orthorhombic ordered AlP0.2As0.4Sb0.4 in Imm2 was studied in PBEsol, where its electron effective mass equals 0.34 m0.
Within r2SCAN, monoclinic In2GeSiO7 in Cm (+3% (001) biaxial strain, out-of-plane dimension fixed) is found to have an electron effective mass of 0.30 m0.
ZrSi2O6 in C2 (-1% uniaxial strain along [100]) was studied in PBE, where its electron effective mass equals 0.61 m0.
Within PBEsol, zinc-blende SiGe in F-43m is found to have an electron effective mass of 0.26 m0.
Hf4ZrSe10 in P-3m1 (+2.4% biaxial strain in the (0001) plane, other dimensions held) was studied in optB88-vdW, where its electron effective mass equals 0.56 m0.
Within WC, rhombohedral Sr3WO6 in R-3 is found to have an electron effective mass of 1.26 m0.
cubic HgSO4 in F-43m was studied in r²SCAN+rVV10, where its electron effective mass equals 0.48 m0.
A 2D sheet of ordered W0.5Mo0.5S1.75Se0.25 (strained +1% along both in-plane axes) was studied in GFN1-xTB (tight binding), where its electron effective mass equals 0.47 m0.
trigonal Te was studied in r2SCAN, where its electron effective mass equals 0.09 m0. Experimentally, it has an electron mass of 0.08 m_e (density-of-states).
cubic LiLaHfTiO6 in F-43m was studied in LAK, where its electron effective mass equals 0.71 m0.
rhombohedral Cu2SnWO6 in R-3 was studied in r2SCAN, where its electron effective mass equals 0.94 m0.
Within PBE, BaSrTi2O6 in Pm (+2.4% biaxial strain in the (001) plane, other dimensions held) is found to have an electron effective mass of 0.96 m0.
Within GLLB-SC, trigonal Ga2AlN3 in P3m1 (pressure: 16 GPa) is found to have an electron effective mass of 0.28 m0.
Within r²SCAN+SOC, wurtzite MgTe (-3% biaxial strain parallel to (10-10)) is found to have an electron effective mass of 0.19 m0.
trigonal ordered Na0.75Li0.25S in P-3m1 (-2.4% biaxial strain parallel to (0001)) was studied in vdW-DF-cx, where its electron effective mass equals 0.54 m0.
Within TPSS, orthorhombic ordered Ta0.5Nb0.5VO5 in Amm2 (remark: doubtful) is found to have an electron effective mass of 1.16 m0.